{"compound": "gas-phase EI fragmentation pathway MoCl₆ + e⁻ → MoCl₅ + Cl⁺ + 2e⁻", "method": "ωB97M-V//ωB97X-D3(BJ)", "remark": "not checked against measurements; far from the other functionals", "0 K thermochemical threshold energy [eV]": 13.91}
{"compound": "gas-phase dissociative ionization e⁻ + GaMe(NMe2) → Ga(NMe2) + CH3⁺ + 2 e⁻", "method": "PBE0-D3(BJ)//ωB97X-D3(BJ)", "remark": "not checked against measurements", "0 K thermochemical threshold energy [eV]": 11.13}
{"compound": "the gas-phase ion-pair formation e⁻ + TiCl2(NEt2) → TiCl(NEt2)⁺ + Cl⁻ + e⁻", "method": "ωB97M-V//ωB97X-D3(BJ)", "remark": "not checked against measurements", "0 K thermochemical threshold energy [eV]": 7.49}
{"compound": "gas-phase dissociative ionization e⁻ + Ru(allyl)I → Ru(allyl) + I⁺ + 2 e⁻", "method": "CCSD(T)//ωB97X-D3(BJ)", "remark": "not checked against measurements; includes a large, rough spin-orbit shift", "0 K thermochemical threshold energy [eV]": 13.25}
{"compound": "gas-phase EI fragmentation pathway SeF₆ + e⁻ → SeF₅ + F⁺ + 2e⁻", "method": "ωB97M-V//ωB97X-D3(BJ)", "remark": "not checked against measurements", "0 K thermochemical threshold energy [eV]": 21.05}
{"compound": "gas-phase dissociative ionization e⁻ + acac → CH3C(O)CHCO⁺ + CH3 + 2 e⁻", "system": "parent molecule: the neutral radical of the acetylacetonato ligand", "method": "r²SCAN-D4//ωB97X-D3(BJ)", "remark": "not checked against measurements", "0 K thermochemical threshold energy [eV]": 10.40}
{"compound": "gas-phase DEA channel Al(SiH₃)₃ + e⁻ → Al(SiH₃)₂ + SiH₃⁻", "method": "ωB97M-V//ωB97X-D3(BJ)", "remark": "not checked against measurements", "0 K thermochemical threshold energy [eV]": 1.45}
{"compound": "loss of Cl⁻ from TiH₂Cl₂ on gas-phase electron attachment to leave neutral TiH₂Cl", "method": "PBE0-D3(BJ)//ωB97X-D3(BJ)", "remark": "not checked against measurements", "0 K thermochemical threshold energy [eV]": 0.79}
{"compound": "gas-phase dissociative ionization e⁻ + ZnMe(NC4H8) → Zn(NC4H8) + CH3⁺ + 2 e⁻", "system": "ligand: pyrrolidino", "method": "r²SCAN-D4//ωB97X-D3(BJ)", "remark": "not checked against measurements", "0 K thermochemical threshold energy [eV]": 13.12}
{"compound": "gas-phase ion-pair formation e⁻ + Te(iPr)Cl → Te(iPr)⁺ + Cl⁻ + e⁻", "method": "CCSD(T)//ωB97X-D3(BJ)", "remark": "not checked against measurements", "0 K thermochemical threshold energy [eV]": 7.21}
{"compound": "gas-phase dissociative electron attachment e⁻ + SnCl(NMe2)2 → SnCl(NMe2)⁻ + NMe2", "method": "B2GP-PLYP-D3(BJ)//ωB97X-D3(BJ)", "remark": "not checked against measurements", "0 K thermochemical threshold energy [eV]": -0.13}
{"compound": "loss of O⁻ from RuOBr₄ on gas-phase electron attachment to leave neutral RuBr₄", "method": "PBE0-D3(BJ)//ωB97X-D3(BJ)", "remark": "not checked against measurements", "0 K thermochemical threshold energy [eV]": 1.78}
{"compound": "gas-phase ion-pair formation e⁻ + SnMeCl2 → SnCl2⁻ + CH3⁺ + e⁻", "method": "ωB97M-V//ωB97X-D3(BJ)", "remark": "not checked against measurements", "0 K thermochemical threshold energy [eV]": 9.11}
{"compound": "gas-phase dissociative electron attachment e⁻ + ZrCpH3 → ZrH3⁻ + Cp", "method": "B2GP-PLYP-D3(BJ)//ωB97X-D3(BJ)", "remark": "not checked against measurements; a ground state's spin is unsure", "0 K thermochemical threshold energy [eV]": 4.23}
{"compound": "loss of H⁻ from InHBr₂ on gas-phase electron attachment to leave neutral InBr₂", "method": "PBE0-D3(BJ)//ωB97X-D3(BJ)", "remark": "not checked against measurements", "0 K thermochemical threshold energy [eV]": 2.05}
{"compound": "gas-phase dissociative ionization e⁻ + SnH3(NEt2) → SnH2(NEt2)⁺ + H + 2 e⁻", "method": "r²SCAN-D4//ωB97X-D3(BJ)", "remark": "not checked against measurements", "0 K thermochemical threshold energy [eV]": 9.38}
{"compound": "gas-phase DEA channel H₃PO₃ + e⁻ → HOPHO + OH⁻", "system": "parent molecule: phosphonic acid", "method": "CCSD(T)//ωB97X-D3(BJ)", "remark": "not checked against measurements", "0 K thermochemical threshold energy [eV]": 3.33}
{"compound": "the gas-phase dissociative electron attachment e⁻ + NbO(OMe)3 → NbO(OMe)2 + OCH3⁻", "method": "r²SCAN-D4//ωB97X-D3(BJ)", "remark": "not checked against measurements", "0 K thermochemical threshold energy [eV]": 3.09}
{"compound": "gas-phase dissociative ionization e⁻ + Zn(NHtBu)2 → Zn(NHtBu)⁺ + NHtBu + 2 e⁻", "method": "PBE0-D3(BJ)//ωB97X-D3(BJ)", "remark": "not checked against measurements", "0 K thermochemical threshold energy [eV]": 10.58}
{"compound": "the gas-phase dissociative electron attachment e⁻ + i-C3F7 → CF3CF⁻ + CF3", "system": "parent molecule: heptafluoroisopropyl radical", "method": "PBE0-D3(BJ)//ωB97X-D3(BJ)", "remark": "not checked against measurements", "0 K thermochemical threshold energy [eV]": 1.95}
{"compound": "the gas-phase dissociative electron attachment e⁻ + iPrNH2 → CH3CHNH2 + CH3⁻", "system": "parent molecule: isopropylamine", "method": "r²SCAN-D4//ωB97X-D3(BJ)", "remark": "not checked against measurements", "0 K thermochemical threshold energy [eV]": 3.23}
{"compound": "gas-phase ion-pair formation e⁻ + HCOOMe → CH2OCHO⁺ + H⁻ + e⁻", "system": "parent molecule: methyl formate", "method": "PBE0-D3(BJ)//ωB97X-D3(BJ)", "remark": "not checked against measurements", "0 K thermochemical threshold energy [eV]": 11.46}
{"compound": "loss of Cl⁻ from NbCl₃ on gas-phase electron attachment to leave neutral NbCl₂", "method": "ωB97M-V//ωB97X-D3(BJ)", "remark": "not checked against measurements", "0 K thermochemical threshold energy [eV]": 0.73}
{"compound": "dissociative electron ionisation of isolated BCl(NH₃) (products: BCl, NH₃⁺, 2 e⁻)", "method": "ωB97M-V//ωB97X-D3(BJ)", "remark": "not checked against measurements", "0 K thermochemical threshold energy [eV]": 10.33}
{"compound": "electron-impact cracking of LaCl₂(NCO) gas to LaCl₂⁺ + NCO + 2e⁻", "method": "CCSD(T)//ωB97X-D3(BJ)", "remark": "not checked against measurements", "0 K thermochemical threshold energy [eV]": 11.21}
{"compound": "gas-phase dissociative electron attachment e⁻ + AlMeCl → AlCl⁻ + CH3", "method": "r²SCAN-D4//ωB97X-D3(BJ)", "remark": "not checked against measurements", "0 K thermochemical threshold energy [eV]": 1.28}
{"compound": "gas-phase DEA channel NiO(OH) + e⁻ → NiO⁻ + OH", "method": "CCSD(T)//ωB97X-D3(BJ)", "remark": "not checked against measurements; a ground state's spin is unsure", "0 K thermochemical threshold energy [eV]": 1.88}
{"compound": "the gas-phase dissociative ionization e⁻ + PbOCl2 → PbCl2 + O⁺ + 2 e⁻", "method": "B2GP-PLYP-D3(BJ)//ωB97X-D3(BJ)", "remark": "not checked against measurements", "0 K thermochemical threshold energy [eV]": 14.49}
{"compound": "dissociative electron ionisation of isolated MoO(NH₂) (products: MoO, NH₂⁺, 2 e⁻)", "method": "CCSD(T)//ωB97X-D3(BJ)", "remark": "not checked against measurements; some of this molecule's thresholds have a large triples correction", "0 K thermochemical threshold energy [eV]": 15.18}
{"compound": "gas-phase dissociative ionization e⁻ + GeH2(iBu) → GeH(iBu)⁺ + H + 2 e⁻", "method": "B2GP-PLYP-D3(BJ)//ωB97X-D3(BJ)", "remark": "not checked against measurements", "0 K thermochemical threshold energy [eV]": 10.17}
{"compound": "gas-phase ion-pair formation e⁻ + Ga(NEt2) → Ga⁻ + NEt2⁺ (rearranged) + e⁻", "method": "ωB97M-V//ωB97X-D3(BJ)", "remark": "not checked against measurements; an atom's spin-orbit lowering may be too small", "0 K thermochemical threshold energy [eV]": 7.96}
{"compound": "gas-phase dissociative electron attachment e⁻ + Ru(MeCp)(dmpd) → Ru(MeCp)⁻ + dmpd", "system": "dmpd: 2,4-dimethylpentadienyl", "method": "ωB97M-V//ωB97X-D3(BJ)", "remark": "not checked against measurements; a ground state's spin is unsure", "0 K thermochemical threshold energy [eV]": 4.76}